Calculated properties

the decomposition of surface-bound CH$_3$CHC(O)CHC to surface-bound CH$_3$CC(O)CHC and hydrogen adatom on Ru(0001) was studied in RPBE//rev-vdW-DF2 (remark: not checked against measurements), where its reaction energy with each species adsorbed separately equals 0.08 eV.
The reaction C2H3O* → CH3* + CO* at a full inhibitor layer of acetic acid (bound by AcOH → C2H3O* + O* + ½ H2; 3.9 per nm²) on clean Mo(110) (1.54 nm² periodic slab model) was studied in r²SCAN+rVV10 (remark: this method missed its lab check on layers' densities and losses; the products may lie far above their lowest places), where its heat of reaction at the DFT energy level (ΔE), to adsorbed products equals 0.98 eV.
the reaction TiI4* + SiH3* → TiI3* + SiH3I* on Si/Ti-terminated C54-TiSi2(131) (axes a < b < c) was studied in rev-vdW-DF2 (remark: this method puts whole depositions too far uphill), where its reaction energy with each species adsorbed separately equals 0.52 eV.
Within RPBE//rev-vdW-DF2, dissociation of adsorbed CH$_3$CH into CH$_3$C* and H* on Si-terminated TaSi$_2$(10-12) (remark: not checked against measurements) is found to have a reaction energy with each species adsorbed separately of -0.05 eV.
the reaction Al(acac)* → Al* + acac* on Al/Sc-terminated Al3Sc(111) (acac: acetylacetonate) was studied in r²SCAN+rVV10//rev-vdW-DF2 (remark: this method puts whole depositions too far uphill), where its reaction energy with each species adsorbed separately equals -0.09 eV.
NH* + O* → OH* + N* on tetragonal WSi$_2$ (112), Si-terminated surface was studied in rev-vdW-DF2 (remark: not checked against measurements; the surface itself rearranges), where its reaction energy with each species adsorbed separately equals 0.00 eV.
The reaction Zn (adatom) + In (top layer) → Zn (top layer) + In (adatom) (an adatom's exchange into the top layer) on clean (11-20) face of InN (1.40 nm² simulation cell) was studied in HSE06-D3(BJ)//r²SCAN+rVV10 (remark: not checked against measurements), where its E$_{rxn}$ equals -0.41 eV.
the reaction NiCl* → Ni* + Cl* on Al/Ni-terminated NiAl(110) precovered with 7.5 AlCl per nm² (periodic surface cell of 0.94 square nanometres) was studied in rev-vdW-DF2 (remark: this method puts whole depositions too far uphill; the layer rearranges into a higher form than its reference, and a lower one may exist; an adsorbed state may be short-lived), where its reaction energy with each species adsorbed separately equals -0.56 eV.
Within optB88-vdW//r²SCAN+rVV10, the reaction SiMe3(NHSiMe3) → hmds* + H* (by N-H scission, opening one of the surface's Si-O bonds; SiMe3(NHSiMe3) = hexamethyldisilazane) on amorphous SiO$_2$ with 4.1 OH/nm² (1.45 nm² periodic slab model) (remark: not checked against measurements; one patch of a glass that a learned potential made; the slab has a lower form) is found to have a reaction energy before product desorption, relative to the separated reactants of -0.83 eV.
Within rev-vdW-DF2, CHOH* → CH* + OH* on Rh(211) (remark: not checked against measurements) is found to have a reaction energy with each species adsorbed separately of -0.80 eV.
Within rev-vdW-DF2, the decomposition of surface-bound CCHCH$_2$CHCCHCH$_2$CO to surface-bound CCHCH$_2$CHCCCH$_2$CO and hydrogen adatom on Ir(111) (remark: not checked against measurements) is found to have a reaction energy with each species adsorbed separately of -0.06 eV.
CH$_2$CH* -> C$_2$H$_2$* + H* on δ-Ni$_2$Si(100) with Ni termination, in the b < a < c setting was studied in optB88-vdW//rev-vdW-DF2 (remark: not checked against measurements), where its reaction energy with each species adsorbed separately equals 0.48 eV.
The reaction [C6H6N]* + Hf(MeCp)2Me(OMe) → Me* + [C6H6N]Hf(MeCp)2(OMe) (Hf(MeCp)2Me(OMe) = methoxo(methyl)bis(methylcyclopentadienyl)hafnium) at a full inhibitor layer of aniline (bound by aniline → C6H6N* + ½ H2; 5.4 per nm²), less one molecule per cell, on bare Cu(111) (1.48 nm² cell) was studied in optB88-vdW//r²SCAN+rVV10 (remark: not checked against measurements; a surface atom is drawn up, over an unknown barrier), where its reaction energy before product desorption, relative to the separated reactants equals 0.38 eV.
The reaction GeH4(g) → GeH3* + H* (dissociative adsorption) at two neighbouring rebonded atoms at a step's foot (bare Si and bare Si) on stepped silicon (001)-(2×1) surface, rebonded SB edge structure, all other surface sites capped by H (4.73 nm² simulation cell) was studied in RPBE//r²SCAN+rVV10 (remark: not checked against measurements; other bonds change too; the product isn't quite the equation's), where its overall reaction energy, from the separated reactants to the product equals -0.90 eV.
Within rev-vdW-DF2 on r²SCAN+rVV10 geometries, the reaction Si-O + H2O → Si-OH + H-O of one molecule with one Si-O bond in fluorinated silica glass (SiOF) at 7 at.% F (simulated as Si$_{36}$F$_8$O$_{68}$) (single bond of length 1.62 Å chosen for a low saddle-point energy, nearest neighbours 1 F and 3 O for the attacked Si and 2 Si for the leaving O, angle at the latter 135°) (remark: the same calculation in r2SCAN+rVV10 missed its lab check on reaction energies; the glass is a bond-switching model) is found to have an energy of the product minus that of the free molecule plus the empty glass of -0.27 eV.
Within rev-vdW-DF2 on r²SCAN+rVV10 geometries, the reaction Si-CH3 + H2O → Si-OH + CH4 of one molecule with one Si-CH3 bond in OSG network (SiCOH) of composition Si$_{27}$C$_{18}$O$_{45}$H$_{54}$ with 1.5 silicon atoms per CH3 group (a single typical 1.84 Å bond between the attacked Si (bound to 3 O, 1 C) and the leaving C (bound to 3 H, 1 Si, angles to the bond 110°, 111°, 111°)) (remark: the same calculation in r2SCAN+rVV10 missed its lab check on reaction energies; the glass is a bond-switching model) is found to have an overall reaction energy from the separated molecule and glass to the reacted glass and gaseous by-product (negative if exothermic) of -0.98 eV.
The reaction N-H* + HfCl4 → N-HfCl3* + HCl on a-Si$_2$N$_2$O surface with 1.7 NH$_2$ nm⁻², 3.4 OH nm⁻² and 3.4 NH nm⁻² (1.18 nm² periodic slab model) was studied in rev-vdW-DF2//r²SCAN+rVV10 (remark: not checked against measurements; its edge-sharing tetrahedra may be unusually reactive; one patch of a glass that a learned potential made; the slab has a lower form), where its reaction energy before product desorption, relative to the separated reactants equals -0.41 eV, its reaction energy between isolated reactants and isolated products equals -0.01 eV and its byproduct desorption energy, E$_{des}$ equals 0.40 eV.
The reaction H* + H* → H2(g) (recombinative desorption) at the two atoms of one dimer (Si-H and Si-H) on H-terminated Si(001)-(2×1) with one subsurface Ge atom directly below the reaction site (2.36 nm² simulation cell) was studied in HSE06-D3(BJ)//r²SCAN+rVV10 (remark: not checked against measurements), where its overall reaction energy, products separated equals 2.18 eV, its ΔE(ads. products), pre-desorption reaction energy equals 2.10 eV and its E$_{des}$ (product) equals 0.08 eV.
The reaction 2 P (top layer) → P2(g) + a dimer vacancy (desorption of a group V dimer) at the two atoms of one dimer (bare P and bare P) on bare GaAs(001)-β2(2×4) (topmost dimer, cell area 2.55 nm²) was studied in HSE06-D3(BJ)//r²SCAN+rVV10 (remark: not checked against measurements), where its overall reaction energy, products separated equals 3.52 eV.
The reaction In-O + H2O → In-OH + H-O of one molecule with one In-O bond in a-InGaZnO$_4$ (at one representative 2.19 Å In–O bond, attacked In coordinated by 6 O, leaving O by 4 In at 108°, 112° and 139° to that bond) was studied in rev-vdW-DF2 on r²SCAN+rVV10 geometries (remark: the same calculation in r2SCAN+rVV10 missed its lab check on reaction energies; a learned potential made the glass; other bonds change too; the search is unsure in glasses with a metal; the attacked bond doesn't fully break), where its energy of the product minus that of the free molecule plus the empty glass equals 0.85 eV.
Within RPBE//rev-vdW-DF2, the reaction CCCCC* → CCCC* + C* on Al-terminated Al3Ta(110) (remark: not checked against measurements) is found to have a reaction energy with each species adsorbed separately of 1.05 eV.
Within rev-vdW-DF2, the reaction TiCpN* → Ti(Cp)* + N* on N/Ti-terminated TiN(100) (remark: this method puts whole depositions too far uphill) is found to have a reaction energy with each species adsorbed separately of 2.70 eV.
the dissociation step *Al(C$_2$H$_5$)$_3$Cl → *Al(C$_2$H$_5$)$_2$Cl + *C$_2$H$_5$ on the Al-terminated (001) facet of theta-phase CuAl$_2$ was studied in rev-vdW-DF2 (remark: this method puts whole depositions too far uphill), where its reaction energy with each species adsorbed separately equals -0.54 eV.
MoO(NH$_3$)* → Mo(NH$_3$)* + O* on the Mo/N-terminated β-Mo$_2$N(001) surface was studied in r²SCAN+rVV10//rev-vdW-DF2 (remark: this method puts whole depositions too far uphill), where its reaction energy with each species adsorbed separately equals 0.91 eV.